Simulation summary

Formula	Space group	System	Functional	V/N [A^3/atom]
Ta3Nb3Zn4	Amm2	-	MACE-MPA-0 (machine-learned potential)	16.7
Ta2Nb3N5	Immm, #71	-	MACE-MPA-0 (machine-learned potential)	11.1
W4S3Se5	P3m1, #156	+0.75% uniaxial strain along [0001]	GFN1-xTB (tight binding)	18.2
Ga2B2N3P	Pmm2	-	LDA	12.9
W3SO12	Pmmm, #47	-	MACE-MPA-0 (machine-learned potential)	13.0
Ag3In3Bi2	Pm, #6	+1% biaxial strain in the (001) plane	PBEsol	23.6
GeSiN2O	P2_1, #4	+1% biaxial strain in the (100) plane	LDA	12.8
InAlN2	P3m1, #156	-1.5% uniaxial strain along [0001]	MACE-MPA-0 (machine-learned potential)	13.1